Calculated properties

With optB88-vdW//rev-vdW-DF2, we obtain for the reaction POF3* → PF3* + O* on Ir(111) precovered with 2.9 PF3 per nm² (1.03 nm² cell) (remark: the same calculation in rev-vdW-DF2 missed its lab check on clean surfaces' barriers) an activation barrier relative to the adsorbed reactant of 0.04 eV, a reverse barrier height, Eb,rev, from products at infinite separation on the surface of 0.74 eV and a difference in gas-referenced transition-state energy between the covered and clean surfaces (covered − clean) of -0.14 eV.
Calculations on a Zn atom (bonded to 4 O; 2.91 Å from the defect) at interstitial H (charge -1; as a hydroxyl; nearest metals Zn at 2.6 Å, In at 2.7 Å, In at 2.8 Å, Zn at 2.9 Å and Zn at 2.9 Å) in amorphous indium zinc oxide with an atomic In:Zn ratio of 1:3 with LAK on r2SCAN geometries (remark: such values missed their lab check; a learned potential made the glass; it may ionize in a larger cell; metals trap two of the electrons, and in HSE06 such forms are almost never as stable as charge +1) yield a C_Q (e²qQ/h) of ⁶⁷Zn of -18.0 MHz.